Simulation summary

Q: What does r2SCAN+rVV10 give for AgAl (space group Pm-3m) (remark: doubtful)?
A: The near-Fermi-level density of states (DOS, window half-width ≈ 0.4 eV) is 0.429 states/eV per atom.

Task: estimate the r²SCAN result for Y<sub>2</sub>Sn<sub>3</sub>Si (space group No. 20).
Answer: near-Fermi-level density of states (DOS, window half-width ≈ 0.4 eV) 0.414 states/eV per atom